Calculations on AlNi₄Zn₃ (No. 229) with DFT (r2SCAN) yield a net spin moment of 0.0 μ_B/atom.

Calculations on Nb₆Si₅ (No. 72) with DFT (r2SCAN) yield a crystallographic density Dx of 6.71 g/cm3, an energy above the convex hull of competing phases of 52 meV per atom, a cohesive energy per atom of 6.26 eV/atom and a DOS at EF of 0.51 per eV per atom.

With DFT (r2SCAN), we obtain for Co₄Ga₂MnZr (No. 166) a bulk modulus B of 180 GPa.

With DFT (r2SCAN), we obtain for LiHf2Co2CuSn2 (R3m) a formation energy of -0.3 eV/atom.

With a model fitted to full electron-phonon transport (PBEsol, on bands fitted to HSE06's, with spin-orbit coupling), we obtain for RbRhTe₂ (No. 164) an n-type PF_max (averaged over directions, model fitted to full electron-phonon matrix elements) of 73 μW/(cm K²).

Calculations on O₂₉Sc₆Si₁₀ (No. 2) with DFT (r2SCAN) yield an ε∞ of 3.13, a min. optical phonon freq. (Γ point) of 48 cm^-1 and a highest zone-centre phonon wavenumber with the longitudinal-optical (LO) correction of 1227 cm^-1.

Calculations on Mg₂O₃V (No. 70) with r2SCAN+U yield a crystallographic density Dx of 4.28 g/cm3 and an energy above the convex hull of competing phases of 0 meV per atom.

With r2SCAN+rVV10, we obtain for Sn₃Te₃Zr₁₀ (No. 189) (nonmagnetic calculation) a volume of 22 Å^3/atom.

With r2SCAN+rVV10, we obtain for OsP₆Ru₅Ti₆ (No. 38) a shear modulus of 114 GPa and a tensile modulus of 296 GPa.

With DFT (r2SCAN), we obtain for O₈Sr₃Ta₂ (No. 88) a formation energy of -3.2 eV/atom.

With DD-r2SCANH with spin-orbit coupling, we obtain for F₂N₃Ru (No. 12) an offset of the lowest direct gap above the band gap computed with DD-r²SCANH of 0.28 eV.

With optB86b-vdW, we obtain for Po₂Te (No. 151) a volume of 36 Å^3/atom.

Calculations on Mg2GaSbN4 (I-4) with hybrid DFT (HSE06) yield a computed minimum direct band gap of 2.77 eV and a computed energy gap including spin-orbit interaction of 2.77 eV.

Calculations on Cs₃Te₄V (No. 36) with hybrid DFT (HSE06) yield a computed energy band gap of 1.7 eV.

With r2SCAN, quasi-harmonic to first order, we obtain for BCT-zinc oxide a mean linear thermal expansion coefficient at 300 K from r2SCAN of 3.4 ×10⁻⁶ K⁻¹, a mean linear CTE (300–1000 K, r2SCAN) of 4.8 ×10⁻⁶ K⁻¹, a r2SCAN-calculated mean Grüneisen constant at 300 K of 0.49 and a thermal pressure coefficient αK_T at 300 K calculated with r²SCAN of 1.31 MPa/K. Measurements on ZnO (P63mc) find a linear thermal expansion coefficient of 4 10⁻⁶/K (average coefficient). Measurements on ZnO (wurtzite, P63mc) find a Grüneisen parameter of 0.801 (298 K, thermodynamic, from expansion, bulk modulus and heat capacity).

Calculations on GaNi (No. 191) with DFT (r2SCAN) yield a computed energy band gap of 0.0 eV.

With perturbation theory (r2SCAN), we obtain for BaMg₄Sb₂Sn (No. 166) (temperature: 900, bands: hse06, carriers: electrons, doping: 19) an electronic contribution to the dielectric constant as entered in AMSET of 10.7.

With r2SCAN+rVV10, we obtain for the (041) surface plane of TaTe₅ (No. 63) a surface energy γ of 0.2 J m⁻².

Calculations on C₃In₂Ti₅ (No. 166) with DFT (PBEsol) yield a shear modulus of 115 GPa and a tensile modulus of 275 GPa.

Calculations on C₇H₁₂ (No. 2) with HSE06+D3 yield a computed energy band gap of 4.4 eV.

With DFT (r2SCAN), we obtain for the (110) surface of BaPd5Sb4 (I-4) a surface energy γ of 0.6 J m⁻².

Calculations on the (111) surface plane of Cl₅CsI₂ (No. 2) with r2SCAN+rVV10 yield a surface energy γ of 0.1 J m⁻².

Calculations on KZnGaSi3As2Se (P3m1) with hybrid DFT (HSE06) yield a computed energy band gap of 0.2 eV.

With DFT (r2SCAN), we obtain for BeCu₂Se₄Si (No. 121) a formation energy of -0.5 eV/atom.

Calculations on GaGeSe (No. 166) with r2SCAN+D4 yield a crystallographic density Dx of 5.07 g/cm3 and an energy above the convex hull of competing phases of 8 meV per atom.

Calculations on ZnPt3O7 (Pmn21) with DFT (r2SCAN) yield a net spin moment of 0.0 μ_B/atom.

With DFT (r2SCAN), we obtain for AlAs₅Ga₄ (No. 82) a shear modulus of 47 GPa and a tensile modulus of 116 GPa.

With DFT (r2SCAN), we obtain for the (110) surface of Zr2Al5Si (C2/m) an E_vac − EF of 4.4 eV.

Calculations on CsGa₄Na₃Sb₁₆ (No. 6) (temperature: 300) with r2SCAN+rVV10 yield a c-axis lattice thermal conductivity at 300 K from the Boltzmann transport equation with r2SCAN of 0.29 W/m-K.

With DFT (r2SCAN), we obtain for PtGeO4 (Cmmm) a net spin moment of 0.0 μ_B/atom.

Calculations on HfPo₂Te₃ (No. 63) with vdW-DF-cx yield a crystallographic density Dx of 7.99 g/cm3, an energy above the convex hull of competing phases of 45 meV per atom and a DOS at EF of 0.13 per eV per atom.

Calculations on Li2Zr2Rh2TlBi (I-42d) with DFT (r2SCAN) yield a crystallographic density Dx of 9.77 g/cm3, an energy above the convex hull of competing phases of 110 meV per atom and a cohesive energy per atom of 4.29 eV/atom.